Computed values

Calculations on the H_{i}–V_{O} complex in o-HfO2 [#29] (lowest-energy configuration for each charge state) with DD-r²SCAN (remark: its two charges lie on unlike sites or axes; not checked against measurements) yield an E(1-/3-) - E_VBM of 6.01 eV, a pressure coefficient of the energy separation from the VBM up to the (-1/-3) level of 20 meV/GPa and a pressure coefficient of the energy separation from the (-1/-3) level up to the CBM of -8 meV/GPa.
Calculations on Ir on Al's site in α-Al2O3 [R-3c] (in its lowest form at each charge) with DD-r²SCAN (remark: not checked against measurements) yield an E(1+/0) - E_VBM of 3.32 eV, a pressure coefficient of the energy separation from the VBM up to the (+1/0) level of 1 meV/GPa and a pressure coefficient of the energy separation from the (+1/0) level up to the CBM of 49 meV/GPa.